DFT results

With r2SCAN, we obtain for B migration by the interstitial mechanism in Au in Fm-3m (at the highest saddle for diffusion in three dimensions, B next to 4 Au) an energy ħω of the lower of the two B modes transverse to the diffusion path (frozen lattice) of 73 meV and an energy ħω of the higher of the two B modes transverse to the diffusion path (frozen lattice) of 73 meV.
Calculations on interstitial boron diffusion in Fe in Im3̄m (FM, at the highest saddle point for 3D diffusion, B coordinated by 4 Fe) with RPBE yield an energy ħω of the lower of the two B modes transverse to the diffusion path (frozen lattice) of 85 meV and an energy ħω of the higher of the two B modes transverse to the diffusion path (frozen lattice) of 85 meV.
Calculations on interstitial B in Ni in Fm-3m (ferromagnetic, most stable site, B next to 6 Ni) with RPBE yield a lowest of the three local vibrational mode energies of B (host atoms fixed) of 78 meV, a B LVM energy (middle of 3 modes, fixed host) of 78 meV and a highest B vibrational frequency ħω in the rigid-lattice approximation of 78 meV.